Simulation summary

- Cu substituting for Al at the (211) twin boundary in θ-CuAl2, solute coverage of 1.36 nm⁻²: r²SCAN (remark: not checked against measurements; may include another fault beside the boundary) segregation energy relative to the equivalent site in bulk CuAl2 (negative if bound), most stable site -0.49 eV